Q: What does DFT-PBEsol give for Sc2BN3 (space group Immm) (remark: without LO-TO splitting)?
A: The ω_max(Γ) is 708 cm⁻¹.

Q: What does DFT-PBE give for ordered Ga0.75Al0.25 (space group P-6m2, #187)?
A: The mass per unit volume is 5.342 g/cm³, the average nearest-neighbor distance ⟨d_NN⟩ is 2.903 angstrom, the a is 2.903 angstrom, the c-axis lattice parameter is 10.06 angstrom and the mean distance between the gallium site and the 12 closest atoms is 2.971 angstrom.